{"formula": "Mo2SSe3", "case": "two-dimensional (2D) nanosheet, -0.8% biaxial strain in its plane", "xc": "r²SCAN", "remark": "doubtful", "ionization energy [eV]": 5.81}